Simulation summary

* triclinic Ti3Bi6TeO18 [P1, no. 1], N on the O site (NO), 1a site (0.39, 0.36, 0.41), most favorable growth conditions for the defect: r2SCAN with HSE06 band edges formation energy with the Fermi level at midgap 3.89 eV
* monoclinic Pu2YI6 [C2/m, no. 12]: r2SCAN+rVV10 area-normalized exfoliation energy 13.4 meV/Å², exfoliation energy 68 meV/atom, monolayer density of states at the Fermi level 0.71 per eV per atom, Φ_monolayer 3.78 eV, M_tot (monolayer) 12.57 μB per formula unit
* rock-salt BaSe [Fm-3m], As on Se's site: DD-RSH-CAM E(+/3+) - E_VBM 0.86 eV, E_CBM - E(+/3+) 2.58 eV, E(0/+) - E_VBM 0.99 eV, E_CBM - E(0/+) 2.45 eV, E(-/0) - E_VBM 1.86 eV, E_CBM - E(-/0) 1.58 eV
* 2H-AlN, Be-Be pair (BeAl–BeAl): DFT-HSE06 magnetic moment (q = -1) 1 μ_B, magnetic moment (q = -2) 0 μ_B